First-principles data

DFT-HSE06 predicts that the tantalum interstitial in beta-Si$_3$N$_4$ [No. 176] (charge +2, spin 3/2, about S6 symmetry, nucleus: Ta with 6 N at 2.37 Å, part of the defect and with the most spin) (remark: transition-metal guests' couplings missed their lab check; much of the isotropic part may be the PAW potential's error; the PAW potential made test molecules' isotropic parts too large; the orbital term is left out, and may be large; the isotropic part lacks core polarization; in a test radical the isotropic part was over 25% off the all-electron value) has an isotropic hyperfine coupling constant of ¹⁸¹Ta of 225 MHz.